* (101) face of α-cristobalite (SiO2) bearing 4.9 single silanols (≡Si–OH) per square nanometre, reaction O-GeMe3* + H → O-GeMe2* + CH4 (ligand's removal by a hydrogen atom; following O-H* + GeMe4 → O-GeMe3* + CH4; the grafted Ge is bonded to one O of the surface), 1.63 nm² surface cell: HSE06-D3(BJ)//r2SCAN+rVV10 with a ωB97M-V cluster correction (remark: not checked against measurements) forward barrier from the adsorbed state 0.83 eV, ETS relative to the separated reactants 0.85 eV, back-reaction barrier from the surface-bound products 2.14 eV, overall kinetic barrier (largest E_later − E_earlier over all pairs of states, counting desorption) 0.85 eV
* non-crystalline Si3N4 with surface concentrations [NH2] = 4.3 nm⁻² and [NH] = 4.3 nm⁻², etch step (*N)2(*NH)Si(OH) + H2O(g) → (*N)2Si(OH)2···*NH2 (H2O adding across the Si-N back bond (to *NH)), reacting Si (pre-reaction bonds Si–O 1.64, Si–N 1.71/1.79/1.86 Å), 1.16 nm² slab cell: HSE06-D3(BJ)//r2SCAN+rVV10 (remark: r2SCAN+rVV10 missed its lab check on barriers; its edge-sharing tetrahedra may be unusually reactive; one patch of a glass that a learned potential made; one site of one small amorphous model; other bonds change too; the surface is metastable, as it has a lower form) forward barrier from the adsorbed state 2.11 eV, barrier height relative to the separated reactants 1.41 eV, energy barrier for the reverse reaction 2.49 eV
* (OH + H)/Ge(100)-(2×1) (one pair on each dimer, every OH on the same side of the row), etch step (*Ge)2(*GeH)Ge(OH) + HF(g) + HF(g) → (*Ge)(*GeH)GeF(OH) + *GeH + HF(g) (HF breaking the Ge-Ge back bond, with a second HF as the proton's relay), the Ge atom with initial neighbours O 1.80 Å, Ge 2.44 Å, Ge 2.45 Å, Ge 2.52 Å, cleaving its 2.44 Å bond, 1.28 nm² slab cell: RPBE//r2SCAN+rVV10 (remark: r2SCAN+rVV10 missed its lab check on barriers; the relay never takes the proton) forward barrier from the adsorbed state 2.01 eV, barrier height relative to the separated reactants 1.06 eV, energy barrier for the back reaction from the adsorbed product complex 0.96 eV
* Si(100)-(2×1) with a monolayer of hydrogen (one H on every dimerized Si), reaction Si-H* + Al(OiPr)3 → Si-Al(OiPr)2* + iPrOH (ligand exchange on a hydrogen-ended surface), 1.18 nm² surface cell: HSE06-D3(BJ)//r2SCAN+rVV10 with a ωB97M-V cluster correction (remark: not checked against measurements; crowded by its periodic images) forward barrier from the adsorbed state 1.11 eV, ETS relative to the separated reactants 0.25 eV, back-reaction barrier from the surface-bound products 0.99 eV
* NH2/H-terminated GaN(10-10) (one NH2 per surface Ga, one H per surface N), reaction NH2* + HCOOH → O2CH* + NH3 (surface group's replacement), 0.99 nm² surface cell: RPBE//r2SCAN+rVV10 (remark: not checked against measurements; a barrierless path may exist; a higher saddle may lie on the way; the saddle covers only a later part of the step) energy barrier from the path's initial state 1.00 eV, ETS relative to the separated reactants 0.50 eV
* fluorinated monoclinic HfO2(-111) surface at a F coverage of 18.3 nm⁻², ligand transfer F* + CH3COOH → CH3COO* + HF, which hands CH3COO to a top Hf atom (originally bonded to 5 F and 3 O), surface unit cell of 1.31 nm²: RPBE//r2SCAN+rVV10 (remark: r2SCAN+rVV10 missed its lab check on barriers; a lower path may exist; other bonds change too; the saddle may be that of another motion; the starting site has a lower form; the surface is metastable, as it has a lower form) activation energy Ea, referenced to the adsorbed state 2.00 eV, TS energy relative to separated reactants 1.70 eV, energy barrier of the back reaction from the adsorbed products 0.72 eV
* otherwise saturated H/Si(110) surface, reaction AsH2* + H* → AsH* + H2(g) (elimination from an adsorbed fragment; the group's H leaves with the other site's H) at two bonded surface atoms (Ge-AsH2 and Ge-H), 1.25 nm² surface cell: rev-vdW-DF2//r2SCAN+rVV10 (remark: not checked against measurements; its electronic state is in doubt) energy barrier 1.56 eV, overall kinetic barrier (largest E_later − E_earlier over all pairs of states, counting desorption) 1.70 eV